Calculated properties

- MgMo4Ir5 (P4/mmm), (101) surface, 11.0 Å film: r2SCAN+rVV10 surface energy γ 3.4 J m⁻²
- TaNi2P2, (11-20) film, about 15 Å thick (on the ordered crystal's own axes): PBEsol work function 4.8 eV
- Ta4Mo3Ir (Pmmm), neutral Ir vacancy, 32-atom cell, from the pure elements: HSE06 (remark: doubtful: it includes the strain energy of another functional's geometry) ΔE<sub>f</sub> 3.9 eV
- Cs<sub>3</sub>Au<sub>2</sub>Br(110) surface (P4/mmm, no. 123), 8.9 Å film: r2SCAN+D3(BJ) ionisation energy 4.2 eV
- La<sub>2</sub>Pd<sub>6</sub>P(0001) surface (R-3m, no. 166), 22.6 Å film: HSE06 D(E) averaged from about 0.2 eV below to about 0.2 eV above E<sub>F</sub> 0.337 states/eV per atom
- Cr<sub>2</sub>MoVN<sub>4</sub> (P-6m2, no. 187): r2SCAN+rVV10 D(E) averaged from about 0.4 eV below to about 0.4 eV above E<sub>F</sub> 0.473 states/eV per atom
- CaPd<sub>6</sub>As<sub>4</sub> (P-6m2, no. 187), neutral As-site vacancy (6-fold site), 33-atom cell, from the pure elements: HSE06 (remark: doubtful: it includes the strain energy of another functional's geometry) ΔE<sub>f</sub> 1.3 eV
- InGa<sub>2</sub>Al<sub>5</sub>N<sub>8</sub> (Pmm2, no. 25), neutral N-site vacancy (site 2 of 6), 32-atom cell: PBEsol (remark: doubtful) theoretical max. energy gap near E<sub>F</sub> 1.630 eV